Computed values

We ran r2SCAN with HSE06 band edges on a dysprosium-on-silver substitution in AgSnO(PO4) (#15) (at the chemical potentials of the host's decomposition phases) (remark: further charges may be stable) and found that its defect formation energy with EF halfway between the VBM and CBM is 2.46 eV.